{"formula": "CuAl", "sg": "C2/m, No. 12", "case": "Ni substituting for Cu, the 4i Cu site whose nearest neighbor is Al at 2.49 Å, cell with β = 125°", "xc": "DFT (PBEsol)", "remark": "not checked against measurements", "relative formation energy of Ni (most stable site = 0) under extreme Cu-rich conditions, at which a native defect forms at no energy cost [eV]": 0.05, "relative formation energy of Ni (most stable site = 0) under extreme Al-rich conditions, at which a native defect forms at no energy cost [eV]": 0.05, "defect formation energy relative to the lowest-energy Ni site, with chemical potentials halfway between their extremes [eV]": 0.05}
{"formula": "Ru2Al3", "sg": "I4/mmm, No. 139", "case": "Ni substituting for Ru", "xc": "DFT (PBEsol)", "remark": "not checked against measurements", "relative formation energy of Ni (most stable site = 0) under extreme Ru-rich conditions, at which a native defect forms at no energy cost [eV]": 0.93, "relative formation energy of Ni (most stable site = 0) under extreme Al-rich conditions, at which a native defect forms at no energy cost [eV]": 0.00, "defect formation energy relative to the lowest-energy Ni site, with chemical potentials halfway between their extremes [eV]": 0.00}
{"formula": "Al3Ti", "sg": "I4/mmm", "case": "Ni on Al's site, the 4d Al site, D022 structure", "xc": "DFT (PBEsol)", "remark": "not checked against measurements", "relative formation energy of Ni (most stable site = 0) under extreme Al-rich conditions, at which a native defect forms at no energy cost [eV]": 1.42, "relative formation energy of Ni (most stable site = 0) under extreme Ti-rich conditions, at which a native defect forms at no energy cost [eV]": 0.00, "defect formation energy relative to the lowest-energy Ni site, with chemical potentials halfway between their extremes [eV]": 0.17}
{"formula": "tungsten silicide", "sg": "I4/mmm, No. 139", "case": "Ni substituting for W", "xc": "DFT (PBEsol)", "remark": "not checked against measurements", "relative formation energy of Ni (most stable site = 0) under extreme W-rich conditions, at which a native defect forms at no energy cost [eV]": 4.47, "relative formation energy of Ni (most stable site = 0) under extreme Si-rich conditions, at which a native defect forms at no energy cost [eV]": 0.00, "defect formation energy relative to the lowest-energy Ni site, with chemical potentials halfway between their extremes [eV]": 0.52}
{"formula": "Mo3Al", "sg": "Pm-3n, No. 223", "case": "Ni substituting for Mo", "xc": "DFT (PBEsol)", "remark": "not checked against measurements", "relative formation energy of Ni (most stable site = 0) under extreme Mo-rich conditions, at which a native defect forms at no energy cost [eV]": 1.88, "relative formation energy of Ni (most stable site = 0) under extreme Al-rich conditions, at which a native defect forms at no energy cost [eV]": 0.00, "defect formation energy relative to the lowest-energy Ni site, with chemical potentials halfway between their extremes [eV]": 0.52}